Simulation summary

the transition state of the gas-phase ligand exchange Pt(CH3)3Cp + AlCl3 → Pt(CH3)2CpCl + Al(CH3)Cl2 (reaction path with spin multiplicity 1) was studied in ωB97X-D3(BJ), where its incipient Al–C bond distance equals 1.99 Å and its MBO(Al···C) for the bond being formed equals 0.85.